Simulation summary

## VAu5As [P4/mmm]
DFT (PBEsol) results
remark: not the ground state
magnetic moment per atom: 0.38 Bohr magnetons per atom

## CsCl-type FeCo
BEEF-vdW results
magnetic moment per atom: 2.26 Bohr magnetons per atom
measured: saturation moment per atom = 2.35 μB (CuZn type, 0 K, ordered state)

## VSc₃O₆ [#146]
DFT (r2SCAN) results
magnetic moment per atom: 0.20 Bohr magnetons per atom

## FeHfSb [#186]
DFT (r2SCAN) results
magnetic moment per atom: 0.42 Bohr magnetons per atom

## Ti2NbVO8 [P2/m]
DFT (PBEsol) results
magnetic moment per atom: 0.16 Bohr magnetons per atom

## TiTaS₂Se₂, atomically thin sheet
MS2 results
remark: doubtful
magnetic moment per atom: 0.14 Bohr magnetons per atom

## MnFe8Pd2Ni [Pmm2]
hybrid DFT (HSE06) results
magnetic moment per atom: 2.47 Bohr magnetons per atom

## cerium fluorosulfide [#129]
vdW-DF2 results
magnetic moment per atom: 0.33 Bohr magnetons per atom